First-principles data

DFT-r2SCAN gives an O vacancy with 2 La in place of 2 Hf beside it near the interface of amorphous HfO2 on amorphous In3GaZn2O8 (0.1 Å into the amorphous HfO2 from interface 1) (remark: one site in one model; one charge is only metastable; the same calculation in HSE06 missed its lab check) a transition level above valence band of amorphous In3GaZn2O8 (+1/0) of -0.03 eV.
TASK predicts that defect complex of an oxygen vacancy and an added sulfur atom near the a-Al2O3/a-In3GaZn2O8 heterointerface (0.4 Å into the a-In3GaZn2O8 from interface 1) (remark: one site in one model; a metastable level in HSE06; the glass itself may hold the carrier; includes a wider rearrangement of the stack; the same calculation in HSE06 missed its lab check) has a transition level above valence band of amorphous In3GaZn2O8 (+2/+1) of 0.98 eV.